Relaxed structures from a DFT study of these cases:
- a layer of atomic O on the Si-terminated NbSi2(10-12) surface; 9.8 O atoms/nm²
- subsurface interstitial O under the Si-terminated NbSi2(10-12) surface
- inward diffusion of O at the Si-terminated NbSi2(10-12) surface
- outward diffusion of O at the Si-terminated NbSi2(10-12) surface
- the transition state for diffusion of O into the Si-terminated NbSi2(10-12) surface

They can include metastable forms, forms that only their symmetry keeps from distorting, and reference structures, such as a clean host or a free molecule. Many lattices were held, and may come from another functional. Learned potentials proposed many of the starting structures, and made any amorphous part.

A slab (24 Nb, 10 O and 52 Si atoms), relaxed in rev-vdW-DF2 with the first 24 atoms held:
86
Lattice="9.6135 0 0 0 10.6258 0 0 0 23.9" pbc="T T F"
Si 1.15 6.619 5.537
Si 5.957 6.619 5.537
Si 3.553 10.208 5.5
Si 8.36 10.208 5.5
Si 2.403 2.51 5.987
Si 7.21 2.51 5.987
Si 3.657 5.579 6.362
Si 8.464 5.579 6.362
Nb 1.202 9.098 6.381
Nb 6.008 9.098 6.381
Nb 0 1.47 6.812
Nb 4.807 1.47 6.812
Nb 1.202 4.468 7.243
Nb 6.008 4.468 7.243
Si 3.657 7.987 7.262
Si 8.464 7.987 7.262
Si 2.403 0.43 7.637
Si 7.21 0.43 7.637
Si 3.553 3.358 8.124
Si 8.36 3.358 8.124
Si 1.15 6.947 8.087
Si 5.957 6.947 8.087
Si 0 9.874 8.573
Si 4.807 9.874 8.573
Si 1.252 2.303 8.933
Si 6.064 2.264 8.92
Nb 3.595 5.835 8.985
Nb 8.396 5.832 8.97
Nb 2.39 8.83 9.421
Nb 7.204 8.84 9.408
Nb 3.608 1.187 9.832
Si 6.013 4.63 9.805
Si 1.239 4.718 9.832
Nb 8.419 1.204 9.851
Si 0.009 7.824 10.229
Si 4.787 7.826 10.265
Si 1.153 0.1 10.748
Si 5.962 0.067 10.748
Si 3.553 3.673 10.662
Si 8.321 3.703 10.658
Si 6.981 6.605 10.944
Si 2.377 6.644 11.15
Nb 1.199 2.596 11.547
Nb 6.003 2.556 11.541
Si 3.688 9.693 11.562
Si 8.485 9.718 11.611
Nb 4.772 5.59 11.991
Nb 9.547 5.599 11.954
O 7.84 7.177 12.331
Nb 1.245 8.584 12.434
Si 3.634 1.469 12.452
Si 8.492 1.481 12.456
Nb 6.02 8.55 12.533
Si 7.175 4.497 12.842
Si 2.373 4.558 12.755
Si 5.957 0.394 13.321
Si 1.168 0.411 13.398
Si 3.515 7.458 13.43
Si 4.854 3.289 13.736
Si 9.583 3.431 13.678
Si 8.723 7.563 13.776
Si 1.236 6.346 14.055
Nb 3.585 9.973 14.106
Si 6.035 6.301 14.292
Nb 8.464 10.059 14.26
Nb 7.203 2.329 14.531
Nb 2.402 2.482 14.574
Nb 3.678 5.165 14.886
Nb 8.422 5.277 15.125
Si 4.787 1.313 15.327
Si 5.616 8.839 15.321
O 8.449 1.195 15.697
Si 0.513 1.25 15.83
Si 5.975 4.291 15.761
Si 3.333 7.648 15.936
O 2.297 8.947 15.938
O 7.152 9.075 16.042
O 2.35 3.988 16.057
Si 1.386 5.351 16.239
Si 8.163 7.672 16.24
Si 0.661 9.374 16.16
O 4.782 8.065 16.611
O 2.606 6.399 16.82
O 9.573 5.044 16.893
O 0.864 0.153 17.044
O 9.511 8.212 17.083

A slab (24 Nb, 10 O and 52 Si atoms), relaxed in rev-vdW-DF2 with the first 24 atoms held:
86
Lattice="9.6135 0 0 0 10.6258 0 0 0 23.9" pbc="T T F"
Si 1.15 6.619 5.537
Si 5.957 6.619 5.537
Si 3.553 10.208 5.5
Si 8.36 10.208 5.5
Si 2.403 2.51 5.987
Si 7.21 2.51 5.987
Si 3.657 5.579 6.362
Si 8.464 5.579 6.362
Nb 1.202 9.098 6.381
Nb 6.008 9.098 6.381
Nb 0 1.47 6.812
Nb 4.807 1.47 6.812
Nb 1.202 4.468 7.243
Nb 6.008 4.468 7.243
Si 3.657 7.987 7.262
Si 8.464 7.987 7.262
Si 2.403 0.43 7.637
Si 7.21 0.43 7.637
Si 3.553 3.358 8.124
Si 8.36 3.358 8.124
Si 1.15 6.947 8.087
Si 5.957 6.947 8.087
Si 0 9.874 8.573
Si 4.807 9.874 8.573
Si 1.258 2.304 8.919
Si 6.065 2.301 8.925
Nb 3.588 5.837 8.978
Nb 8.39 5.835 8.966
Nb 2.387 8.816 9.4
Nb 7.207 8.817 9.443
Nb 3.607 1.195 9.823
Nb 8.426 1.206 9.83
Si 1.246 4.707 9.823
Si 6.053 4.74 9.837
Si 4.784 7.802 10.247
Si 9.611 7.779 10.262
Si 1.167 0.087 10.728
Si 5.938 0.073 10.739
Si 3.586 3.687 10.654
Si 8.334 3.692 10.654
Si 2.375 6.632 11.146
Si 7.187 6.624 11.143
Nb 1.213 2.563 11.526
Nb 6.009 2.571 11.542
Si 3.624 9.718 11.541
Si 8.564 9.767 11.519
Nb 9.572 5.548 11.963
Nb 4.786 5.622 12.017
Si 3.632 1.462 12.449
Si 8.473 1.51 12.42
Nb 1.212 8.552 12.441
Nb 5.882 8.555 12.512
Si 2.417 4.495 12.745
Si 7.185 4.582 12.816
Si 5.904 0.442 13.31
Si 1.166 0.388 13.394
Si 3.481 7.431 13.448
O 7.575 8.357 13.583
Si 4.854 3.282 13.735
Si 9.594 3.398 13.652
Si 8.888 7.346 13.698
Si 1.32 6.197 14.076
Nb 3.592 9.945 14.108
Nb 8.418 10.128 14.202
Si 5.981 6.267 14.368
Nb 7.21 2.317 14.502
Nb 2.399 2.434 14.579
Nb 3.66 5.123 14.91
Nb 8.401 5.242 15.113
Si 4.77 1.319 15.343
Si 5.52 8.626 15.418
O 8.439 1.157 15.663
Si 0.508 1.22 15.843
Si 5.945 4.212 15.782
O 2.201 8.882 15.907
Si 3.216 7.577 16.022
O 2.377 3.903 16.111
O 7.091 8.895 16.061
Si 0.572 9.335 16.131
Si 1.368 5.226 16.281
Si 8.084 7.509 16.348
O 4.632 8.015 16.75
O 9.539 4.903 16.885
O 2.488 6.342 16.911
O 0.805 0.095 17.041
O 9.447 8.165 17.059

A slab (24 Nb, 10 O and 52 Si atoms), relaxed in rev-vdW-DF2 with the first 24 atoms held:
86
Lattice="9.6135 0 0 0 10.6258 0 0 0 23.9" pbc="T T F"
Si 1.15 6.619 5.537
Si 5.957 6.619 5.537
Si 3.553 10.208 5.5
Si 8.36 10.208 5.5
Si 2.403 2.51 5.987
Si 7.21 2.51 5.987
Si 3.657 5.579 6.362
Si 8.464 5.579 6.362
Nb 1.202 9.098 6.381
Nb 6.008 9.098 6.381
Nb 0 1.47 6.812
Nb 4.807 1.47 6.812
Nb 1.202 4.468 7.243
Nb 6.008 4.468 7.243
Si 3.657 7.987 7.262
Si 8.464 7.987 7.262
Si 2.403 0.43 7.637
Si 7.21 0.43 7.637
Si 3.553 3.358 8.124
Si 8.36 3.358 8.124
Si 1.15 6.947 8.087
Si 5.957 6.947 8.087
Si 0 9.874 8.573
Si 4.807 9.874 8.573
Si 1.256 2.3 8.919
Si 6.056 2.304 8.924
Nb 3.591 5.84 8.984
Nb 8.388 5.843 8.977
Nb 2.393 8.826 9.418
Nb 7.203 8.821 9.424
Nb 3.599 1.184 9.839
Nb 8.417 1.195 9.824
Si 1.246 4.708 9.817
Si 6.056 4.737 9.825
Si 0.008 7.797 10.239
Si 4.807 7.794 10.261
Si 8.331 3.683 10.639
Si 5.936 0.073 10.733
Si 3.562 3.68 10.653
Si 1.153 0.082 10.751
Si 2.374 6.653 11.161
Si 7.201 6.652 11.182
Nb 1.211 2.569 11.516
Nb 5.985 2.57 11.538
Si 8.511 9.723 11.534
Si 3.658 9.683 11.594
Nb 9.567 5.546 11.933
Nb 4.783 5.6 11.964
Si 8.455 1.535 12.38
Si 3.608 1.451 12.473
Nb 1.181 8.556 12.452
Nb 6.031 8.603 12.497
Si 2.372 4.543 12.745
Si 7.174 4.553 12.769
Si 5.873 0.44 13.31
Si 1.186 0.408 13.408
Si 3.551 7.443 13.366
Si 9.593 3.393 13.621
Si 8.754 7.331 13.595
Si 4.797 3.316 13.703
O 7.532 8.428 14.038
Si 1.238 6.29 14.147
Nb 3.567 9.888 14.198
Nb 8.412 10.221 14.155
Si 5.942 6.259 14.284
Nb 7.174 2.347 14.472
Nb 2.39 2.507 14.609
Nb 3.602 5.223 14.864
Nb 8.348 5.19 15.068
Si 4.738 1.333 15.31
O 8.429 1.177 15.619
Si 5.19 8.354 15.726
Si 5.87 4.203 15.755
Si 0.505 1.251 15.864
O 2.062 8.698 15.885
O 2.304 4.037 16.116
Si 0.483 9.298 16.064
Si 1.176 5.214 16.43
Si 2.827 7.254 16.378
Si 7.897 7.376 16.427
O 6.668 8.485 16.526
O 9.337 4.644 16.822
O 0.774 0.046 16.983
O 4.237 7.822 17.028
O 9.216 8.213 16.97
O 1.8 6.407 17.412
